DFT-r2SCAN run on N on O's site near the interface of amorphous Al2O3 on β-Ga2O3(-201), 1.1 Å into the β-Ga2O3 from interface 1 (remark: one site in one model; the same calculation in HSE06 missed its lab check) finished: transition level above valence band of β-Ga2O3 (+1/0) = 0.48 eV, transition level above valence band of β-Ga2O3 (0/-1) = 2.16 eV
DFT-r2SCAN run on vacant oxygen site near the boundary between amorphous SiO2 and the (-201) face of β-phase Ga2O3, 3.7 Å into β-Ga2O3 from interface 1, site bonded to 3 Ga (remark: one site in one model; a metastable level in HSE06; a nearby site is lower; a lower state of another sort isn't counted; not converged with the cell's size; the same calculation in HSE06 missed its lab check) finished: transition level above valence band of β-Ga2O3 (+2/+1) = 2.01 eV